Simulation summary

| Crystal | Space group | Case | Theory | Result |
|---|---|---|---|---|
| LaAuO | P4/nmm | (101) surface, 7.0 Å film | PBEsol | E_surf 0.66 J m⁻² |
| tetragonal Ga₄MoRh₅(101) slab | P4/mmm | 11.3 Å thick film | N12 | density of states within about 0.2 eV of the Fermi energy 0.533 states/eV per atom |